First-principles data

According to SevenNet-0+D3(BJ) (machine-learned potential), the (001) surface of YAgSe2 (space group P-421m) (8.6 Å film) has a surface energy σ of 0.6 J m⁻².
At the PBEsol level, N at the O position (N<sub>O</sub>) (next to 2 Ti) in Ba<sub>3</sub>Ti<sub>2</sub>PbO<sub>9</sub> (space group P-3m1, No. 164) (on 1 of 18 sublattice sites) shows a ΔE<sub>sub</sub> of 5.1 eV.